Computed values

PBEsol gives Pb replacing In in InTiF4 (P-43m, #215) (1 in 4) a mean distance from the doped site to its 4 nearest neighbours of 3.453 Å and a change in volume per atom of 13.97 %.
PBE gives VMn2AlO6 (R3, #146) (remark: not the ground state) a net moment of 1.0 μB per atom.
r²SCAN gives a neutral K vacancy defect in KCu4Se3 (P4/mmm, #123) (32-atom cell) a mean outward shift of the defect site's first shell of neighbours of 0.011 Å and a largest shift of a host atom of 0.030 Å.
PBE predicts that the (010) surface of Ag2S (Cmcm) (7.4 Å film) has a mean distance to the nearest neighbour of 2.408 Å, a distance between the film's outermost nuclei of 6.519 Å and a shortest distance between two atoms of 2.394 Å.
As measured, In2O3 (R-3c) has a formation enthalpy of -925.92 kJ/mol, or -1.9193 eV/atom (α, 298 K). PBEsol+D3(BJ) predicts that corundum-type In2O3 (R-3c, #167) (remark: doubtful: it includes the strain energy of another functional's geometry) has an energy of formation of -1.7 eV per atom.
r2SCAN+rVV10 gives the (11-20) surface of InGaNAs (P3m1) (7.5 Å film) (remark: doubtful: it includes the strain energy of another functional's geometry) a surface energy of 0.7 J/m².
PBEsol gives the (010) facet of ordered AlP0.2As0.6Sb0.2 (Imm2, #44) (8.2 Å film) a calculated smallest direct gap of 1.081 eV.
PW91 gives the (110) surface of Pb5SSe4 (I4/mmm) (9.1 Å film) an ionization potential of 4.4 eV.
PBEsol gives a sheet of WSe2 a calculated band gap of 1.7 eV.
SCAN gives a film, in (001) orientation, of VSi2 (about 10 Å thick) a density of states within about 0.2 eV of the Fermi level of 0.736 states/eV per atom.
r²SCAN predicts that TaW6 (I4/mmm) has a density of states within about 0.4 eV of the Fermi level of 0.362 states/eV per atom.
PET-MAD-S 1.6 (machine-learned potential) predicts that the (010) surface of ScGaN2 (Pmc21) (17.8 Å film) has a surface energy of 1.9 J/m².